With B2GP-PLYP-D3(BJ)//ωB97X-D3(BJ), we obtain for the gas-phase dissociation CoCp(chd) → Co(chd) + Cp (chd: 1,3-cyclohexadiene) (remark: not checked against measurements; the double hybrid and the other functionals disagree; a ground state's spin is unsure; spin-contaminated) a bond dissociation energy at 0 K of 5.93 eV. Calculations on the gas-phase dissociation BCl2(iPr-amd) → BCl2 + iPr-amd (iPr-amd: N,N'-diisopropylacetamidinato) with B2GP-PLYP-D3(BJ)//ωB97X-D3(BJ) (remark: not checked against measurements) yield a bond dissociation energy at 0 K of 5.48 eV. Calculations on the unimolecular gas-phase decomposition of Cr(CO)4(N2) to Cr(CO)3(N2) + CO with PBE0-D3(BJ)//ωB97X-D3(BJ) (remark: not checked against measurements) yield a bond dissociation energy at 0 K of 1.72 eV. Calculations on the unimolecular gas-phase decomposition of TaF4(NiPr2) to TaF4 + NiPr2 with PBE0-D3(BJ)//ωB97X-D3(BJ) (remark: not checked against measurements) yield a bond dissociation energy at 0 K of 3.69 eV. With CCSD(T)//ωB97X-D3(BJ), we obtain for the unimolecular decomposition of TaF4(NCO)(g) to TaF3(NCO)(g) and F(g) (remark: not checked against measurements) a bond dissociation energy at 0 K of 5.96 eV. With CCSD(T)//ωB97X-D3(BJ), we obtain for the gas-phase dissociation AcOtBu → OtBu + CH3CO (parent molecule: tert-butyl acetate) (remark: not checked against measurements) a bond dissociation energy at 0 K of 4.24 eV. With ωB97M-V//ωB97X-D3(BJ), we obtain for cleavage of the Mo(CO)5–pyridine dative bond in gas-phase Mo(CO)5(py), giving Mo(CO)5 + pyridine (py: pyridine) (remark: not checked against measurements) a bond dissociation energy at 0 K of 1.34 eV. Calculations on the gas-phase dissociation Cr(CO)4(SMe2) → Cr(CO)4 + Me2S with B2GP-PLYP-D3(BJ)//ωB97X-D3(BJ) (remark: not checked against measurements) yield a bond dissociation energy at 0 K of 1.83 eV. With PBE0-D3(BJ)//ωB97X-D3(BJ), we obtain for the gas-phase dissociation BMe2(Me-amd) → BMe(Me-amd) + CH3 (Me-amd: N,N'-dimethylacetamidinato) (remark: not checked against measurements) a bond dissociation energy at 0 K of 3.31 eV. With B2GP-PLYP-D3(BJ)//ωB97X-D3(BJ), we obtain for the gas-phase dissociation TiCl3(dmae) → TiCl3 + dmae (dmae: 2-dimethylaminoethoxo) (remark: not checked against measurements) a bond dissociation energy at 0 K of 4.80 eV. Calculations on the gas-phase dissociation Ti(tBu)(OMe)3 → Ti(tBu)(OMe)2 + OCH3 with B2GP-PLYP-D3(BJ)//ωB97X-D3(BJ) (remark: not checked against measurements) yield a bond dissociation energy at 0 K of 4.69 eV. Calculations on the gas-phase dissociation P(SiMe3)Cl2 → PCl2 + SiMe3 with ωB97M-V//ωB97X-D3(BJ) (remark: not checked against measurements) yield a bond dissociation energy at 0 K of 2.98 eV. Calculations on the unimolecular decomposition of ReO2Cl3(g) to ReOCl3(g) and O(g) with CCSD(T)//ωB97X-D3(BJ) (remark: not checked against measurements; some of this molecule's thresholds have a large triples correction) yield a bond dissociation energy at 0 K of 4.67 eV. With B2GP-PLYP-D3(BJ)//ωB97X-D3(BJ), we obtain for the gas-phase dissociation SbH(NEtMe)2 → Sb(NEtMe)2 + H (remark: not checked against measurements) a bond dissociation energy at 0 K of 2.63 eV. With PBE0-D3(BJ)//ωB97X-D3(BJ), we obtain for the gas-phase dissociation SeH(OSiMe3) → SeH + OSiMe3 (remark: not checked against measurements) a bond dissociation energy at 0 K of 2.59 eV. With CCSD(T)//ωB97X-D3(BJ), we obtain for the gas-phase dissociation GaCl3(SMe2) → GaCl3 + Me2S (remark: not checked against measurements) a bond dissociation energy at 0 K of 1.15 eV. Calculations on the gas-phase dissociation Te(tBu)Cl → TeCl + tBu with r2SCAN-D4//ωB97X-D3(BJ) (remark: not checked against measurements) yield a bond dissociation energy at 0 K of 1.82 eV. With PBE0-D3(BJ)//ωB97X-D3(BJ), we obtain for the THF-ligated NbCl5 losing atomic Cl in the gas phase to form NbCl4(thf) (thf: tetrahydrofuran) (remark: not checked against measurements) a bond dissociation energy at 0 K of 2.88 eV. With PBE0-D3(BJ)//ωB97X-D3(BJ), we obtain for the gas-phase dissociation RhCp(CO)(NCMe) → RhCp(NCMe) + CO (NCMe: acetonitrile) (remark: not checked against measurements) a bond dissociation energy at 0 K of 1.84 eV. Calculations on the gas-phase dissociation CrCp(NH2) → CrCp + NH2 with CCSD(T)//ωB97X-D3(BJ) (remark: not checked against measurements) yield a bond dissociation energy at 0 K of 3.95 eV. With B2GP-PLYP-D3(BJ)//ωB97X-D3(BJ), we obtain for the gas-phase dissociation TeCl(NEt2) → Te(NEt2) + Cl (remark: not checked against measurements) a bond dissociation energy at 0 K of 2.66 eV. Calculations on the gas-phase dissociation SnMe3(GeH3) → SnMe3 + GeH3 with CCSD(T)//ωB97X-D3(BJ) (remark: not checked against measurements) yield a bond dissociation energy at 0 K of 2.83 eV. With B2GP-PLYP-D3(BJ)//ωB97X-D3(BJ), we obtain for the gas-phase dissociation SbCl3(OMe2) → SbCl2(OMe2) + Cl (remark: not checked against measurements) a bond dissociation energy at 0 K of 3.38 eV. With CCSD(T)//ωB97X-D3(BJ), we obtain for the gas-phase dissociation SiCl2(NHtBu) → SiCl2 + NHtBu (remark: not checked against measurements) a bond dissociation energy at 0 K of 2.55 eV. Calculations on the gas-phase dissociation RhCp(vtms)(CO) → RhCp(CO) + SiMe3(vinyl) (vtms: vinyltrimethylsilane) with r2SCAN-D4//ωB97X-D3(BJ) (remark: not checked against measurements; a ground state's spin is unsure) yield a bond dissociation energy at 0 K of 2.22 eV. Calculations on the gas-phase dissociation AlMe2(iPr-amd) → AlMe2 + iPr-amd (iPr-amd: N,N'-diisopropylacetamidinato) with r2SCAN-D4//ωB97X-D3(BJ) (remark: not checked against measurements) yield a bond dissociation energy at 0 K of 4.99 eV. Calculations on the gas-phase dissociation Sn(dmae)2 → Sn(dmae) + dmae (dmae: 2-dimethylaminoethoxo) with PBE0-D3(BJ)//ωB97X-D3(BJ) (remark: not checked against measurements) yield a bond dissociation energy at 0 K of 3.74 eV. Calculations on the gas-phase dissociation Ti(MeCp)H3 → Ti(MeCp)H2 + H with B2GP-PLYP-D3(BJ)//ωB97X-D3(BJ) (remark: not checked against measurements) yield a bond dissociation energy at 0 K of 2.44 eV. With B2GP-PLYP-D3(BJ)//ωB97X-D3(BJ), we obtain for the gas-phase dissociation Y(NH2)(NEtMe)2 → Y(NH2)(NEtMe) + NEtMe (remark: not checked against measurements) a bond dissociation energy at 0 K of 3.60 eV. With CCSD(T)//ωB97X-D3(BJ), we obtain for the gas-phase dissociation ScH(NMe2)2 → ScH(NMe2) + NMe2 (remark: not checked against measurements) a bond dissociation energy at 0 K of 4.04 eV. With B2GP-PLYP-D3(BJ)//ωB97X-D3(BJ), we obtain for the gas-phase dissociation MnCp(CO)2(NCMe) → MnCp(CO)(NCMe) + CO (NCMe: acetonitrile) (remark: not checked against measurements; the double hybrid and the other functionals disagree; a ground state's spin is unsure; spin-contaminated) a bond dissociation energy at 0 K of 3.08 eV. With CCSD(T)//ωB97X-D3(BJ), we obtain for the unimolecular gas-phase decomposition of Ru(CO)3(NH3) to Ru(CO)3 + NH3 (remark: not checked against measurements; some of this molecule's thresholds have a large triples correction) a bond dissociation energy at 0 K of 1.50 eV.